Computed values

SevenNet-l3i5 (machine-learned potential) gives monoclinic SnGeSi4O12 (space group C2, No. 5) (-2.4% biaxial strain parallel to (001)) an energy difference ΔE with respect to the unstrained lattice of 3.495 meV/atom and a mean biaxial stress (tension positive) of -1.708 GPa.

DFT-r2SCAN gives zincblende InSb (+3% biaxial strain parallel to (001)) an energy difference ΔE with respect to the unstrained lattice of 11.03 meV/atom and a mean biaxial stress (tension positive) of 1.647 GPa.

Stillinger-Weber (force field) gives trigonal Zn5CdSeTe5 (space group P3m1, No. 156) (+0.8% biaxial strain parallel to (11-20)) an energy difference ΔE with respect to the unstrained lattice of 0.961 meV/atom and a mean biaxial stress (tension positive) of 0.680 GPa.

DFT-PBE gives monoclinic PdCrO2 (palladium chromium oxide) (space group C2/m, No. 12) (-2.25% biaxial strain parallel to (010)) (remark: doubtful) an energy difference ΔE with respect to the unstrained lattice of 14.73 meV/atom.

AM05 predicts that Ba4BiSb (space group I4mm) (-2% biaxial strain in the (001) plane) has an energy difference ΔE with respect to the unstrained lattice of 5.497 meV/atom and a mean biaxial stress (tension positive) of -1.026 GPa.

DFT-PBEsol predicts that alpha-Ge3N4 (-2.4% biaxial strain parallel to (0001)) has an energy difference ΔE with respect to the unstrained lattice of 15.76 meV/atom and a mean biaxial stress (tension positive) of -8.508 GPa.

Stillinger-Weber (force field) gives monoclinic Zn3S2Se (space group Cc, No. 9) (-1.6% [100] uniaxial strain) an energy difference ΔE with respect to the unstrained lattice of 1.654 meV/atom and a uniaxial stress (tension positive) of -1.561 GPa.

SevenNet-0 (machine-learned potential) predicts that tetragonal In3PSb2 (space group I4/mmm, No. 139) (under uniaxial strain of +1.6% in the [100] direction, other dimensions fixed) has an energy difference ΔE with respect to the unstrained lattice of 1.481 meV/atom and a uniaxial stress (tension positive) of 1.081 GPa.

DFT-PBE gives rhombohedral ordered Zn0.5Hg0.5Te (space group R3m, No. 160) (-1% biaxial strain parallel to (0001)) an energy difference ΔE with respect to the unstrained lattice of 1.809 meV/atom and a mean biaxial stress (tension positive) of -0.752 GPa.

DFT-PBEsol gives monoclinic WSi3O8 (space group C2, No. 5) (-2% [001] uniaxial strain) an energy difference ΔE with respect to the unstrained lattice of 1.698 meV/atom and a uniaxial stress (tension positive) of -1.312 GPa.

SevenNet-0 (machine-learned potential) predicts that a nanosheet of WTaS2Se2 (both in-plane lattice constants changed by +1.5%) has an energy difference ΔE with respect to the unstrained lattice of 5.410 meV/atom and an average in-plane stress σ2D (+ tensile, − compressive) of 1.742 N/m.

PET-OMAD-S (machine-learned potential) predicts that hexagonal HgCaGeSb2 (space group P-6m2, No. 187) (-2.4% biaxial strain parallel to (0001)) (remark: doubtful: it relaxed to a cell whose proportions differ from the given one's by over 8%) has an energy difference ΔE with respect to the unstrained lattice of 7.360 meV/atom and a mean biaxial stress (tension positive) of -1.520 GPa.

PET-MAD-S 1.6 (machine-learned potential) gives HfZrTiN3 (space group P3m1) (+1.2% biaxial strain in the (0001) plane) an energy difference ΔE with respect to the unstrained lattice of 3.731 meV/atom and a mean biaxial stress (tension positive) of 4.436 GPa.

MACE-MPA-0 (machine-learned potential) predicts that LaBiAl2O6 (space group I-42m) (+3.6% biaxial strain in the (001) plane, other dimensions held) has an energy difference ΔE with respect to the unstrained lattice of 32.34 meV/atom and a mean biaxial stress (tension positive) of 11.68 GPa.

rigid-ion Morse (force field) gives cubic Ba2SnTiO6 (barium tin titanium oxide) (space group Fm-3m, No. 225) (under uniaxial strain of -3% in the [110] direction, other dimensions fixed) an energy difference ΔE with respect to the unstrained lattice of 11.89 meV/atom and a uniaxial stress (tension positive) of -9.780 GPa.

PET-MAD-S 1.6 (machine-learned potential) predicts that monoclinic intermetallic AuCu3Sn4 (space group C2/m, No. 12) (-2.25% biaxial (001) strain at constant perpendicular cell length) has an energy difference ΔE with respect to the unstrained lattice of 12.55 meV/atom and a mean biaxial stress (tension positive) of -4.816 GPa.